| compound | symmetry | functional | net magnetic moment [μB/atom] |
|---|---|---|---|
| Ti4Pt15Bi | R-3m | r2SCAN meta-GGA | 0.00 |
| Ag1 Al2 P1 S6 | Fdd2 | HSE06 hybrid DFT | 0.00 |